When a (001) film of AuNiSn (about 12 Å thick, with Sb for the outermost Sn) is calculated with r²SCAN+rVV10 (remark: doubtful), the N(E) within ~0.2 eV of E_F is 0.713 states/eV per atom.